Computed values

Task: estimate the PET-OMAD-S (machine-learned potential) result for CdSnO₃ in C2/m, #12 ((001)-plane biaxial strain: -2%).
Answer: strain-induced change in total energy 4.904 meV per atom and average in-plane stress (σ_xx + σ_yy)/2 (tensile > 0) -2.977 GPa

Task: estimate the rVV10 result for 1T-PtS₂ in P3̄m1, #164.
Answer: formation energy -0.5 eV atom⁻¹
Measurements on it find a formation enthalpy of -26.4 kcal/mol (298 K).

Task: estimate the SCC-DFTB (tight binding) result for hexagonal diamond Si in P6₃/mmc, #194 ((0001)-plane biaxial strain: +3%).
Answer: lowest q = 0 optical phonon frequency ν_opt (minus sign if imaginary) 127.0 cm-1

Task: estimate the MACE-MPA-0 (machine-learned potential) result for TiTa₃Co₈ in P4̄m2, #115.
Answer: G_H 74.98 GPa, modulus of elasticity (Hill average) 202.4 GPa, second-order elastic constant C11 329.8 GPa, second-order elastic constant C12 159.9 GPa, second-order elastic constant C13 182.2 GPa and second-order elastic constant C33 311.4 GPa

Q: What does PBE give for K₅Cl₄I in P4/mmm, #123 (remark: without LO-TO splitting)?
A: The highest phonon wavenumber at q = 0 (without LO–TO splitting) is 185 cm-1.

Task: estimate the PBE+D3(BJ) result for LaLuO₃ in P3m1, #156 (uniaxial strain ε = -1.6% along [0001]).
Answer: volume 15 Å³/atom

Task: estimate the vdW-DF-cx result for Sc₂Ge₂Se₅ in P3̄m1, #164.
Answer: calculated energy band gap 0.9 eV

Q: What does PBE give for Zn₂SeTe in R3m, #160?
A: The volume is 27 Å³/atom.

Task: estimate the LAK result for GaAlSb₂ in P3m1, #156.
Answer: calculated energy band gap 0.8 eV

Task: estimate the SCAN result for Sc₂In₂AlN₅ in I4mm, #107 (uniaxial strain ε = +2.4% along [001]).
Answer: calculated energy band gap 0.5 eV

Q: What does PBE+D3 give for Ag₂CuLaCl₆ in Fm3̄m, #225 (at p = 2 GPa) (remark: doubtful)?
A: The N(E) within ~0.2 eV of E_F is 0.325 states/eV per atom.

Task: estimate the PBE result for TiMoSe₂S₂ in P6̄m2, #187 ((0001)-plane biaxial strain: -3%).
Answer: N(E) within ~0.2 eV of E_F 0.285 states/eV per atom

Q: What does r2SCAN give for SnHfSi₂O₈ in Imm2, #44?
A: The volume is 10 Å³/atom.

Q: What does r2SCAN give for GaIn₄As₅ in Cm, #8?
A: The average of the 4 shortest interatomic distances from the In site is 2.638 Å.

Task: estimate the PBEsol result for NaCoF₄ in Cmmm, #65 ((001)-plane biaxial strain: -1.5%, cell clamped out of plane).
Answer: highest spin magnetic moment among all atomic sites 3.091 μ_B, strain-induced change in total energy 3.088 meV per atom and average in-plane stress (σ_xx + σ_yy)/2 (tensile > 0) -1.850 GPa

Task: estimate the PBE+D3(BJ) result for NbWS₃Se in P3m1, #156 ((0001)-plane biaxial strain: -2.4%) (remark: doubtful: the average over energy may be far from the value at the Fermi level itself, and can even change the other way).
Answer: N(E) within ~0.2 eV of E_F 0.433 states/eV per atom

Task: estimate the r2SCAN+rVV10 result for Ni₆SiS₂ in I4mm, #107 (keeping the Ni₆SiSe₂ lattice).
Answer: N(E) within ~0.2 eV of E_F 0.608 states/eV per atom

Task: estimate the GW (G0W0@PBE) result for 3C-SiC ((001)-plane biaxial strain: +1%, cell clamped out of plane).
Answer: calculated energy band gap 2.1 eV
Experimentally, unstrained SiC (3C, F-43m) has a band gap of 2.39 eV (298 K).

Task: estimate the WC result for TiMoCr₂ in Fm3̄m, #225.
Answer: N(E) within ~0.2 eV of E_F 1.008 states/eV per atom and mean Fermi speed 4.198 10⁵ m/s

Q: What does LDA give for MoPBr in P6̄m2, #187?
A: The volume is 18 Å³/atom.

Q: What does PBE give for CaF₂ in P4₂/mnm, #136 ((001)-plane biaxial strain: +1.2%)?
A: The unit-cell edge length a is 5.298 Å, the lattice parameter c is 3.555 Å, the density is 2.598 g/cm³, the average nearest-neighbor distance is 2.294 Å, the min. Ca–1NN distance is 2.294 Å and the largest Ca–ligand distance in the first coordination shell is 2.296 Å.
Experiment gives unstrained CaF2 (Fm-3m) a density of 3.18 g/cm³ (natural).

Q: What does MS2 give for KYHf₂O₆ in P4/mmm, #123?
A: The calculated direct gap E_g,dir is 3.679 eV.

Task: estimate the GFN1-xTB (tight binding) result for PbSi₅C₆ in P3m1, #156.
Answer: volume 12 Å³/atom

Task: estimate the LDA result for WNbCSi in R3m, #160 (remark: doubtful: it includes the strain energy of another functional's geometry).
Answer: formation energy -0.2 eV atom⁻¹